Simulation summary

r²SCAN gives a (100)-oriented surface of monoclinic Ca3Hf5N10Zr2 [C2/m, monoclinic] a γ_surf of 1.01 J m-2.
r²SCAN gives a (001)-oriented surface of monoclinic AlAs2InS2Zn2 [P21, monoclinic] a γ_surf of 0.54 J m-2.